Calculations on NpSc2Hf2Pt5 (Cmcm) with r2SCAN yield a formation energy per atom of -1.18 eV/atom.
With PBE0, we obtain for B2SO6 (P4_32_12) a formation energy per atom of -1.80 eV/atom.